Simulation summary

[ωB97M-V/C-PCM//B3LYP-D4] the aqueous cleavage of the Si-C bond of Si(OH)3-CH3 (a cluster model of a low-k organosilicate) by acid hydrolysis with H3O⁺, 6 further explicit waters, etchant at 1 mol/L, dissociative path (remark: this method missed its lab check; probably too high, as the hydronium must stay beside the bond): ΔG‡ at 25 °C (maximum rise in G from the reactants or any prior minimum) = 173.9 kJ mol⁻¹, lg(k/s⁻¹) per bond from Eyring theory at 25 °C and c(etchant) = 1 mol/L = -17.7
[ωB97M-V/SMD//B3LYP-D4] aqueous reaction Si(NH2)2(OH)-N(SiH3)2 + F⁻ + NH4⁺ (Si–N cleavage, silicon nitride cluster model), microsolvated by 3 additional H2O, c(preassociated etchant) = 1 mol/L, competing associative path, not the lowest path found (remark: this method missed its lab check; ωB97M-V's Si-N barriers are far below those from measured etch rates): ΔG‡ at 25 °C (maximum rise in G from the reactants or any prior minimum) = 84.9 kJ mol⁻¹
[ωB97M-V/C-PCM//B3LYP-D4] the aqueous cleavage of the Si-O bond of Si(OH)3-OSi(OH)3 (a cluster model of SiO2) by HF, 2 further explicit waters, etchant at 1 mol/L, an alternative to the lowest path found, associative path (remark: this method missed its lab check): ΔG‡ at 25 °C (maximum rise in G from the reactants or any prior minimum) = 78.2 kJ mol⁻¹
[LC-ωPBE-D3(BJ)/SMD//B3LYP-D4] Si-Si bond of the SiGe cluster model SiF3-Si(GeH3)3 undergoing oxidation by HO2⁻ in aqueous solution, stepwise oxidation mechanism, 3 additional explicit waters, etchant concentration 1 mol/L (remark: this method missed its lab check; another path, with a much lower barrier, may be taken instead): ΔG‡ at 25 °C (maximum rise in G from the reactants or any prior minimum) = 57.3 kJ mol⁻¹, lg(k/s⁻¹) per bond from Eyring theory at 25 °C and c(etchant) = 1 mol/L = 2.8